Task: estimate the GFN1-xTB (tight binding) result for Ga3AlSbAs3 [P3m1, #156].
Answer: elastic stiffness constant C44 20.07 GPa, ν_H 0.305, empirical-model Hv 3.903 GPa, longitudinal sound velocity v_l (polycrystalline) 4.332 km s⁻¹, transverse elastic wave velocity in the polycrystal 2.294 km s⁻¹ and Debye temperature from elastic constants 262.4 K

Q: What does SevenNet-l3i5+D3(BJ) (machine-learned potential) give for Ba4Zr3O10 [I4/mmm, #139]?
A: The elastic stiffness constant C44 is 60.24 GPa, the ν_H is 0.264, the longitudinal sound velocity v_l (polycrystalline) is 6.200 km s⁻¹, the transverse elastic wave velocity in the polycrystal is 3.513 km s⁻¹ and the Debye temperature from elastic constants is 461.4 K.